Computed values

HSE06 with r2SCAN's spin-orbit shift predicts that SnSe2 on HfNBr has a calculated bandgap of HfNBr of 2.97 eV and a calculated bandgap of SnSe2 of 1.45 eV.

HSE06 with r2SCAN's spin-orbit shift predicts that Sb2Te3 on GeH has a calculated bandgap of GeH of 1.95 eV and a calculated bandgap of Sb2Te3 of 0.718 eV.

HSE06 with r2SCAN's spin-orbit shift predicts that a vertical MoS2/WTeS heterostructure of monolayers has a calculated bandgap of WTeS of 1.65 eV and a calculated bandgap of MoS2 of 2.07 eV.

HSE06 with r2SCAN's spin-orbit shift gives a vertical BiTeI/MgAl2S4 heterostructure of monolayers a calculated bandgap of MgAl2S4 of 3.02 eV and a calculated bandgap of BiTeI of 1.17 eV.

HSE06 with r2SCAN's spin-orbit shift gives a vertical In2Se3-oct/SiH heterostructure of monolayers (remark: unreliable, as it has next to no gap) a calculated bandgap of SiH of 2.91 eV and a calculated bandgap of In2Se3-oct of 1.50 eV.

HSE06 with r2SCAN's spin-orbit shift gives a vertical ZrSSe/MoTe2 heterostructure of monolayers (remark: unreliable, as it has next to no gap) a calculated bandgap of MoTe2 of 1.37 eV and a calculated bandgap of ZrSSe of 1.38 eV.

HSE06 with r2SCAN's spin-orbit shift predicts that a vertical MoTeSe/WSeS heterostructure of monolayers has a calculated bandgap of WSeS of 1.90 eV and a calculated bandgap of MoTeSe of 1.59 eV.

HSE06 with r2SCAN's spin-orbit shift gives a vertical PtS2/MoTe2 heterostructure of monolayers a calculated bandgap of MoTe2 of 1.37 eV and a calculated bandgap of PtS2 of 2.62 eV.